PtCsFrH2 in Cmcm, orthorhombic
functional: hybrid DFT (HSE06)
remark: doubtful: it includes the strain energy of another functional's geometry
energy of mixing from Fr2PtH2 and Cs2PtH2 in the I4/mmm structure: 0.485 meV/atom